Calculated properties

formula; symmetry; system; method; result
antiperovskite Ni3ZnC; -; substitutional Al impurity at the Zn site, on 1 of 8 sublattice sites; r2SCAN; "unit-cell edge length a 3.733 angstrom; average bond length at the dopant site (12 nearest neighbors) 2.575 angstrom; per-atom volume change ΔV/V0 0.128 %"
sphalerite-type CdTe; -; substitutional Ge impurity at the Cd site, on 1 of 16 sublattice sites; r2SCAN; "unit-cell edge length a 6.577 angstrom; average bond length at the dopant site (4 nearest neighbors) 2.898 angstrom; per-atom volume change ΔV/V0 0.636 %"
auricupride (AuCu3); -; substitutional Zn impurity at the Cu site, on 1 of 24 sublattice sites; r2SCAN; "unit-cell edge length a 3.742 angstrom; average bond length at the dopant site (12 nearest neighbors) 2.660 angstrom; per-atom volume change ΔV/V0 0.450 %"
MgAu4CuAl2; R-3m, #166; -; r2SCAN; "unit-cell edge length a 4.474 angstrom; c-axis lattice parameter 21.96 angstrom; D_calc 12.17 g/cc; average nearest-neighbor distance 2.692 angstrom; closest atom–atom distance 2.678 angstrom"